DFT results

clean Ge(001)-2×1, band of the Si-H stretch of SiH2 bonded to C and Ge (2 modes per cell) at the reacting site after the step SiH3CH3(g) → SiH2CH3* + H* (at the two atoms of one dimer (bare Ge and bare Ge)), 2.6 nm² cell
functional: PBEsol
remark: not checked against measurements; the product may have lower forms; rough, from few k-points
total in-plane IR intensity per cell (both components added): 210 km/mol

Si3 Ti5 (P6₃/mcm, No. 193), vacancies created by randomly removing Si atoms, 6.2 per 100 lattice sites, or 17% of the Si sites, begun with parallel moments, atoms at rest, averaged over directions, two spin channels in parallel
functional: r2SCAN + Kubo-Greenwood on PBEsol geometries
remark: spin mixing could raise it; the host has few or slow carriers, so it may be off severalfold; some moments ended antiparallel, which may not be the lowest order; this functional tends to overestimate metals' moments; relaxed without spin
residual resistivity ρ0: 176 uOhm cm
specific residual resistivity of the defects ρ0/c: 28 μΩ cm per % of sites